Simulation summary

We ran DFT-HSE06 on NaCa2ScO4 (Fmm2) and found that its theoretical band gap Eg is 5.6 eV.